Formula & Case & Theory & Remark & pre-reaction complex (PRC) formation energy from the free gas molecule and the empty glass host [eV] \\
\hline
amorphous SiOₓ with x = 1.5 (modelled as Si44O66) & reaction Si-O + NH3 → Si-NH2 + H-O of one molecule with one Si-O bond, at one 1.63 Å bond picked for a low product, with the attacked Si bonded to 4 O, and the leaving O to 2 Si at an angle of 153° to the bond & PBE0-D3(BJ) on r2SCAN+rVV10 geometries & not checked against measurements; the glass is a bond-switching model & -0.36 \\
amorphous CaMgSi2O6 & reaction Ca-O + NH3 → Ca-NH2 + H-O of one molecule with one Ca-O bond, at one 2.31 Å bond picked for a low transition state and for a low product, with the attacked Ca bonded to 6 O, and the leaving O to 1 Si and 2 Ca at angles of 108° and 132° to the bond & rev-vdW-DF2 on r2SCAN+rVV10 geometries & not checked against measurements; a learned potential made the glass; other bonds change too; the search is unsure in glasses with a metal & -0.27 \\
amorphous organosilicate dielectric (SiCOH) averaging 0.33 methyl groups per silicon atom (simulated as Si$_{30}$C$_{10}$O$_{55}$H$_{30}$) & reaction Si-CH3 + CH3OH → Si-OCH3 + CH4 of one molecule with one Si-CH3 bond, at one 1.83 Å bond picked as typical, with the attacked Si bonded to O at 1.61, O at 1.62, O at 1.64 and C at 1.83 Å, and the leaving C to 3 H and 1 Si at angles of 110°, 111° and 112° to the bond & PBE0-D3(BJ) on r2SCAN+rVV10 geometries & not checked against measurements; the glass is a bond-switching model & -0.10 \\
borophosphosilicate glass with three B and two P to 14 Si (modelled as Si28B6P4O75) & reaction P=O + HCl → P(Cl)-OH of one molecule with one P=O bond, at one 1.45 Å bond picked as typical, with the attacked P bonded to O at 1.45, O at 1.57, O at 1.57 and O at 1.58 Å, and the double bond's O to 1 P & rev-vdW-DF2 on r2SCAN+rVV10 geometries & not checked against measurements; the glass is a bond-switching model & -0.50 \\
amorphous Nb2O5 & reaction Nb-O + NH3 → Nb-NH2 + H-O of one molecule with one Nb-O bond, at one 3.39 Å bond picked for a low transition state, with the attacked Nb bonded to 5 O, and the leaving O to 2 Nb at angles of 113° and 134° to the bond & r2SCAN on r2SCAN+rVV10 geometries & not checked against measurements; a learned potential made the glass; other bonds change too; the search is unsure in glasses with a metal; counted from a lower form of the glass & -0.78 \\
amorphous SiBCN with 8% H (modelled as Si28B24N54C8H10) & reaction Si-N + CH3OH → Si-OCH3 + H-N of one molecule with one Si-N bond, at one 1.75 Å bond picked as typical, with the attacked Si bonded to 4 N, and the leaving N to 3 Si at angles of 99° and 125° to the bond & rev-vdW-DF2 on r2SCAN+rVV10 geometries & not checked against measurements; the glass is a bond-switching model; this glass's gap and easiest reactions may be those of defects & -0.94 \\
amorphous phase of La$_{2}$Si$_{2}$O$_{7}$ & reaction Si-O + HF → Si-F + H-O of one molecule with one Si-O bond, at one 1.61 Å bond picked for a low transition state, with the attacked Si bonded to 4 O, and the leaving O to 1 Si and 2 La at angles of 121° and 125° to the bond & r2SCAN on r2SCAN+rVV10 geometries & not checked against measurements; a learned potential made the glass; other bonds change too; the search is unsure in glasses with a metal & -0.45 \\
amorphous phase of Al$_{3}$O$_{3}$N & reaction Al-O + H2 → Al-H + H-O of one molecule with one Al-O bond, at one 1.76 Å bond picked as typical, with the attacked Al bonded to 2 O and 2 N, and the leaving O to 3 Al at angles of 93° and 137° to the bond & r2SCAN+rVV10 & not checked against measurements; a learned potential made the glass; the search is unsure in glasses with a metal & 0.59 \\